formula & case & functional & remark & segregation energy from its most stable site in bulk Ir (negative if bound) (most stable site) [eV] \\
\hline
Cl at the Σ9 (221)[1-10] symmetric tilt grain boundary in fcc Ir & 1.13 solute atoms per nm² & RPBE & the same calculation in r2SCAN missed its lab check & -1.70 \\